DFT results

At the r²SCAN level, an O atom (bonded to 4 Zn; 2.00 Å from the defect) at interstitial H (charge +1; as a hydroxyl; nearest metals Zn at 2.3 Å, In at 2.5 Å, Zn at 2.6 Å, Ga at 2.6 Å and Zn at 2.8 Å) in amorphous InGaZnO4 (remark: such values missed their lab check; a learned potential made the glass; the sign means little, as η is near 1) shows a quadrupole coupling C_Q of ¹⁷O of -2.53 MHz and a field-gradient asymmetry η of 0.98.